HSE06 (partly with r2SCAN force constants) + T-matrix and Boltzmann transport gives F in an interstitial position in 3C-SiC [F-43m] (charge -1, no free-carrier scattering, 1e20 defects/cm³) (remark: the same calculation in r2SCAN missed its lab check on dopants that give free carriers; the defect's scattering is probably a little low; may not be converged in the phonon mesh) a κL at 200 K of 512 W m-1 K-1, a κL at 400 K of 244 W m-1 K-1 and a κL at 600 K of 165 W m-1 K-1.